Calculated properties

## BiGaO4 (space group Cmmm, no. 65), [100], [001] shear strain component = +4.5%
BEEF-vdW results
energy relative to the unstrained structure: 3.749 meV atom⁻¹
τ_shear: 2.165 GPa

## Al2InB2N5 (space group Imm2, no. 44), -1.5% [001] uniaxial strain
r²SCAN results
remark: without LO-TO splitting
ω_max(Γ): 953 cm-1

## Sr2SnI6 (space group C2/m), -1.5% biaxial strain in the (001) plane
rVV10 results
energy relative to the unstrained structure: 1.670 meV atom⁻¹
average in-plane stress (tensile positive): -0.407 GPa

## NiPt2Co (space group P2/m, no. 10), +2.4% isotropic strain within the (001) plane
DFT-LDA results
theoretical bandgap energy: 0.00 eV